Simulation summary

Formula, System, Theory, Remark, Oxygen-17 quadrupolar coupling C_Q [MHz]
amorphous In-Ga oxide (In:Ga = 1:1), "O atom (bonded to 3 In and 1 Ga; 3.22 Å from the defect) at an O vacancy (charge +2; the missing O was bonded to 3 In and 1 Ga; nearest metals In at 2.1 Å, Ga at 2.2 Å, In at 2.3 Å, In at 2.6 Å and Ga at 3.4 Å)", HSE06 on r2SCAN geometries, such values missed their lab check; a learned potential made the glass, 4.23
amorphous In-Ga-Zn oxide (In:Ga:Zn = 2:1:3), "O atom (bonded to 1 Ga and 3 Zn; to 4 Zn without the defect; 1.74 Å from the defect) at an O vacancy (charge +2; the missing O was bonded to 2 Ga and 1 Zn; nearest metals Ga at 1.4 Å, Zn at 2.2 Å, Ga at 2.5 Å, Zn at 2.7 Å and Zn at 2.8 Å)", HSE06 on r2SCAN geometries, such values missed their lab check; a learned potential made the glass; includes a lasting rearrangement of the glass, 5.04